Formula, Symmetry, Method, Remark, Result
Co3ZnTe4O12, No. 2, HSE06 hybrid DFT, not the ground state, "modulus of rigidity (Hill average) 50.97 GPa; E_Hill 128.5 GPa; maximum local spin moment 2.710 μ_B; enthalpy of mixing ΔH_mix from the Pnma end members CoTeO3 and ZnTeO3 0.079 meV/atom; νH 0.261; speed of sound (longitudinal, polycrystalline) 4.939 km/s"
Ga5Co6Ge, No. 65, r2SCAN meta-GGA, doubtful, "modulus of rigidity (Hill average) 83.09 GPa; E_Hill 217.2 GPa; νH 0.307; speed of sound (longitudinal, polycrystalline) 5.693 km/s; S-wave velocity of the polycrystalline material 3.004 km/s; θD^el 441.1 K"